{"formula": "triclinic ZrBa4Sb4", "sg": "P-1", "xc": "DFT (r2SCAN)", "total magnetic moment per atom [μB/atom]": 0.00}
{"formula": "orthorhombic Th2BiLa2SbO2NH", "sg": "Pmm2", "xc": "DFT (r2SCAN)", "total magnetic moment per atom [μB/atom]": 0.00}
{"formula": "tetragonal Hg8Te", "sg": "P4/m", "xc": "r2SCAN+rVV10", "total magnetic moment per atom [μB/atom]": 0.00}
{"formula": "tetragonal BeZnSe2", "sg": "I-42d", "xc": "r2SCAN+rVV10", "total magnetic moment per atom [μB/atom]": 0.00}
{"formula": "rhombohedral VAgO3", "sg": "R3c", "xc": "r2SCAN+rVV10", "total magnetic moment per atom [μB/atom]": 0.00}
{"formula": "orthorhombic Pd2H3", "sg": "Fdd2", "xc": "DFT (r2SCAN)", "total magnetic moment per atom [μB/atom]": 0.00}
{"formula": "monoclinic BaSiP2O8", "sg": "C2/m", "xc": "DFT (r2SCAN)", "total magnetic moment per atom [μB/atom]": 0.00}
{"formula": "alpha-ZnP2O6", "xc": "hybrid DFT (HSE06)", "total magnetic moment per atom [μB/atom]": 0.00}